According to scalar-relativistic r2SCAN, the isolated neutral Ga–Ru diatomic system (classical trajectories on the repulsive branch of the lowest potential curve found, at the stated c.m. energy) (remark: not checked against measurements) has a momentum-transfer cross section at 100 eV of 4.22 Å², a momentum-transfer cross section at 300 eV of 2.66 Å², a momentum-transfer cross section at 1000 eV of 1.45 Å² and a momentum-transfer cross section at 3000 eV of 0.791 Å².
At the scalar-relativistic r2SCAN level, the isolated neutral La–Os diatomic system (classical trajectories on the repulsive branch of the lowest potential curve found, at the stated c.m. energy) (remark: not checked against measurements) shows a momentum-transfer cross section at 100 eV of 5.32 Å², a momentum-transfer cross section at 300 eV of 3.69 Å², a momentum-transfer cross section at 1000 eV of 2.21 Å² and a momentum-transfer cross section at 3000 eV of 1.25 Å².
According to scalar-relativistic r2SCAN, an isolated pair of neutral Rb and Mo atoms (lowest electronic state found, classical scattering by the repulsive part of the potential, by centre-of-mass energy) (remark: not checked against measurements) has a momentum-transfer cross section at 100 eV of 4.90 Å², a momentum-transfer cross section at 300 eV of 3.07 Å², a momentum-transfer cross section at 1000 eV of 1.65 Å² and a momentum-transfer cross section at 3000 eV of 0.854 Å².
At the scalar-relativistic LDA level, the isolated neutral Ga–Bi diatomic system (classical trajectories on the repulsive branch of the lowest potential curve found, at the stated c.m. energy) (remark: not checked against measurements) shows a momentum-transfer cross section at 100 eV of 4.80 Å², a momentum-transfer cross section at 300 eV of 3.15 Å², a momentum-transfer cross section at 1000 eV of 1.81 Å² and a momentum-transfer cross section at 3000 eV of 0.999 Å².
According to scalar-relativistic CCSD(T), the isolated neutral Ar–Mn diatomic system (classical trajectories on the repulsive branch of the lowest potential curve found, at the stated c.m. energy) (remark: not checked against measurements) has a momentum-transfer cross section at 100 eV of 3.25 Å², a momentum-transfer cross section at 300 eV of 1.85 Å², a momentum-transfer cross section at 1000 eV of 0.947 Å² and a momentum-transfer cross section at 3000 eV of 0.442 Å².
At the scalar-relativistic ωB97M-V level, the isolated neutral Fe–Pb diatomic system (classical trajectories on the repulsive branch of the lowest potential curve found, at the stated c.m. energy) (remark: not checked against measurements) shows a momentum-transfer cross section at 100 eV of 4.83 Å², a momentum-transfer cross section at 300 eV of 3.02 Å², a momentum-transfer cross section at 1000 eV of 1.67 Å² and a momentum-transfer cross section at 3000 eV of 0.918 Å².
At the scalar-relativistic r2SCAN level, the isolated neutral N–Si diatomic system (classical trajectories on the repulsive branch of the lowest potential curve found, at the stated c.m. energy) (remark: not checked against measurements) shows a momentum-transfer cross section at 100 eV of 1.96 Å², a momentum-transfer cross section at 300 eV of 0.980 Å² and a momentum-transfer cross section at 1000 eV of 0.410 Å².
At the scalar-relativistic ωB97M-V level, the isolated neutral Al–Fe diatomic system (classical trajectories on the repulsive branch of the lowest potential curve found, at the stated c.m. energy) (remark: not checked against measurements) shows a momentum-transfer cross section at 100 eV of 2.88 Å², a momentum-transfer cross section at 300 eV of 1.70 Å², a momentum-transfer cross section at 1000 eV of 0.799 Å² and a momentum-transfer cross section at 3000 eV of 0.365 Å².